First-principles data

low-density a-InGaZnO₄ (ρ = 5.53 g/cm³), O atom (bonded to 3 In and 1 Zn; 3.67 Å from the defect) at interstitial H (charge -1; as H on metal; nearest metals Zn at 1.7 Å, In at 1.9 Å, Zn at 2.9 Å, In at 2.9 Å and In at 3.4 Å) by LAK on r2SCAN geometries (remark: such values missed their lab check; a learned potential made the glass; usually not the lowest form at this charge) → ¹⁷O quadrupolar coupling constant C_Q -2.04 MHz